Simulation summary

[LDA] orthorhombic ordered Pd2Si0.5Ge0.5 (Imma, no. 74) (remark: doubtful: it includes the strain energy of another functional's geometry): formation energy from the elements = -0.58 eV/atom
[r2SCAN] monoclinic Bi2Te2O7 (C2/m, no. 12), under uniaxial strain of +2% in the [100] direction, other dimensions fixed: E_strain = 2.874 meV/atom, σ (uniaxial, tension positive) = 2.675 GPa